First-principles data

When IrPTe in P21/c is calculated with r2SCAN, the single-axis rms displacement u_rms (Ir, 298 K) is 0.052 Å, the single-axis rms displacement u_rms (P, 298 K) is 0.059 Å and the single-axis rms displacement u_rms (Te, 298 K) is 0.057 Å.

When Zr3Pt4Sb4 in I-42m (at 300 K) is calculated with r2SCAN, the phonon frequency at 50% of cumulative κ_lat (grain size 100 nm) is 56 1/cm and the phonon frequency at 90% of cumulative κ_lat (grain size 100 nm) is 137 1/cm.

When 6H-CdI2 in P3m1 is calculated with r²SCAN+rVV10, the maximum phonon frequency is 150 1/cm, the mean phonon frequency is 80 1/cm, the Debye temperature θD from the average phonon frequency is 153 K, the largest gap in the phonon spectrum is 0 1/cm, the ZPE is 14.8 meV/atom and the constant-volume specific heat capacity at 298 K is 0.201 J/g·K. In experiments on CdI2 (CdI2 type, P-3m1), the Debye temperature is 123.7 K (298 K, from elastic constants, Hill average of single-crystal elastic constants, Brillouin scattering).

We ran r2SCAN on CuAu₂PS₄ in P1 (at a temperature of 300 K) and found that its median heat-carrier MFP is 30 nm, its median group speed of heat-conducting phonon modes is 1.6 km s⁻¹ and its κ-weighted median phonon relaxation time is 16 ps.

We ran r²SCAN+rVV10 on BaSb2O4 in C2/m (at 300 K) and found that its size of cubic forces relative to harmonic forces in per cent for classical thermal motion is 16, its four-phonon share of heat-carrying phonon scattering in per cent is 9 and its percent of lattice heat conduction due to interband phonon tunneling is 12.

We ran HSE06 on Y₄Ti₃SnO₁₄ in R3̄m and found that its clamped-ion dielectric permittivity ε(∞) is 4.56, its refraction index is 2.14, its double refraction is 0.051, its sub-gap reflectivity R is 0.131 and its electronic contribution to the polarizability is 34.1 Å³ per formula unit.

When NiGeO₂ in P1 is calculated with r²SCAN+U and HSE06 (remark: signs depend on the cell's orientation), the e11 is -0.04 C/m2, the e12 is 1.16 C/m2, the e13 is 1.36 C/m2, the e14 is 0.14 C/m2, the e15 is 0.68 C/m2 and the e16 is 0.02 C/m2.

When TiAuAl in F4̄3m is calculated with r2SCAN, the single-axis rms displacement u_rms (Ti, 298 K) is 0.068 Å, the single-axis rms displacement u_rms (Au, 298 K) is 0.067 Å and the single-axis rms displacement u_rms (Al, 298 K) is 0.077 Å.

When holes in thortveitite-type Mg₂As₂O₇ is calculated with HSE06 + spin-orbit coupling, the thermopower at 300 K for a doping level of 1e+18 cm⁻³ is 626 uV/K, the thermopower at 300 K for a doping level of 1e+19 cm⁻³ is 430 uV/K, the thermopower at 300 K for a doping level of 1e+20 cm⁻³ is 245 uV/K and the thermopower at 300 K for a doping level of 1e+21 cm⁻³ is 112 uV/K.

When holes in Mg₂Si₅N₈ in Cc is calculated with HSE06 + spin-orbit coupling, the thermopower at 300 K for a doping level of 1e+18 cm⁻³ is 678 uV/K, the thermopower at 300 K for a doping level of 1e+19 cm⁻³ is 479 uV/K, the thermopower at 300 K for a doping level of 1e+20 cm⁻³ is 284 uV/K and the thermopower at 300 K for a doping level of 1e+21 cm⁻³ is 106 uV/K.

When holes in SrGeO₃ in Pm3̄m is calculated with r²SCAN + spin-orbit coupling (remark: The undoped crystal's own electrons and holes change the coefficient by 10 μV/K or more up to 10¹⁹ per cm³ at 900 K, and the second set's often at heavier doping and lower temperature too. Those values hang on the gap, and on giving electrons and holes the same relaxation time. r2SCAN usually makes a gap too narrow. HSE06 gives these bands a gap of 2.01 eV), the peak relaxation-time-normalized power factor at 300 K is 30 ×10¹⁰ W/(m K² s), the peak relaxation-time-normalized power factor at 600 K is 64 ×10¹⁰ W/(m K² s) and the peak relaxation-time-normalized power factor at 900 K is 87 ×10¹⁰ W/(m K² s).

We ran HSE06 + spin-orbit coupling on holes in NaYMgWO₆ in P2₁ (remark: The holes are so heavy that they may hop rather than move in bands, which the calculation assumes) and found that its peak relaxation-time-normalized power factor at 300 K is 7.8 ×10¹⁰ W/(m K² s), its peak relaxation-time-normalized power factor at 600 K is 9.9 ×10¹⁰ W/(m K² s) and its peak relaxation-time-normalized power factor at 900 K is 10 ×10¹⁰ W/(m K² s).

When As₂Se₃ in P3̄m1 is calculated with r²SCAN + spin-orbit coupling (remark: The undoped crystal's own electrons and holes change the coefficient by 10 μV/K or more up to 10¹⁸ per cm³ at 600 K and up to 10¹⁹ at 900 K, and the second set's often at heavier doping and lower temperature too. Those values, of which some even have their sign reversed, hang on the gap, and on giving electrons and holes the same relaxation time. r2SCAN usually makes a gap too narrow. HSE06 gives these bands a gap of 0.83 eV), the 600 K conductivity-to-relaxation-time ratio (undoped) is 0.032 ×10¹⁸ per Ω m s and the 900 K conductivity-to-relaxation-time ratio (undoped) is 0.46 ×10¹⁸ per Ω m s.

When Fe6CoGe in P4/mmm is calculated with PBEsol, the minority-spin electron-phonon coupling constant λ is 0.59 and the minority-spin transport electron-phonon coupling constant is 0.61.

When MgNbVO6 in P42nm is calculated with HSE06, the clamped-ion dielectric permittivity ε(∞) is 6.20, the refraction index is 2.49, the double refraction is 0.041, the sub-gap reflectivity R is 0.182 and the electronic contribution to the polarizability is 14.5 Å³ per formula unit.

We ran r2SCAN on ScNbIr₂Sb₂ in Pmn2₁ and found that its maximum longitudinal piezoelectric coefficient e33* is 0.49 C/m2, its highest longitudinal piezoelectric charge constant d is 3.0 pC/N, its largest piezoelectric shear constant d is 5.1 pC/N, its magnitude of the piezoelectric charge constant under hydrostatic pressure is 0.4 pC/N, its maximum longitudinal piezoelectric voltage coefficient is 14.6 mV m/N and its max. coupling kt² is 0.4 %.